Computed values

According to r2SCAN, orthorhombic Sr-Pd-Al compound SrPdAl₄ [Pmma, No. 51] has a root-mean-square Fermi speed ⟨v_F²⟩^(1/2) of 5.43 10⁵ m/s, an a-axis plasma frequency of 2.72 eV, a plasma energy along the b direction of 3.42 eV and a ħω_p,c of 3.60 eV.
At the r2SCAN, with independent particles level, V2Ni [P42/mnm] shows an imaginary refractive index k of the film at 193 nm of 2.48, a film refractive index at 193 nm of 0.96 and a thickness for OD 3 at 193 nm of 45 nm.